Calculated properties

We ran GGA-PBEsol on SrBiFeZrO6 (R3) (remark: not the ground state; doubtful) and found that its hole mass (harmonic mean over directions) is 1.817 m_e.